When Cd on the Tl site (site 2 of 2) in Tl$_{2}$ScLaSe$_{4}$ (P2/m) (sublattice concentration 1/8) is calculated with DFT (r2SCAN), the lattice constant a is 7.257 Å, the lattice constant b is 4.178 Å, the lattice constant c is 7.982 Å, the mean distance from the doped site to its 6 nearest neighbours is 3.139 Å and the change in volume per atom is -1.469 %.
We ran MS1 on Mg substituting for Zn in ZnIn7 (Fm-3m) (1 in 4) (remark: doubtful: it includes the strain energy of another functional's geometry) and found that its substitution energy is -0.86 eV.
We ran DFT (PBEsol) on Zn$_{11}$Ca$_{2}$Ba (Immm) and found that its formation energy is -0.22 eV per atom.
We ran TPSSh on Se substituting for Mg in MgCN2 (R-3m) (12.5% Se) and found that its theoretical widest gap near the Fermi level is 2.654 eV and its theoretical gap between filled and empty levels is 2.654 eV.
We ran DFT (r2SCAN) on Fe substituting for V in corundum-type V2O3 (R-3c) (1 in 16) and found that its substitution energy is 2.66 eV.
When Ba substituting for K (8-fold site) in K3NbO8 (I-42m) (1 in 12) is calculated with DFT (r2SCAN), the net spin moment of the cell is 1 μB and the largest spin moment on one atom is 0.140 μB.
When the InZnAsTe (11$\bar{2}$0) surface (R3m) (10.7 Å thick film) is calculated with MS0, the electron affinity is 4.14 eV.
We ran PBEsol+DMFT on the VTiAs (1 0 0) surface (P4/nmm) (8.9 Å thick film) and found that its largest lasting moment of a d shell in the paramagnet is 0.717 μB, its largest instantaneous moment of a d shell is 2.095 μB and its mass enhancement of the quasiparticles is 1.373.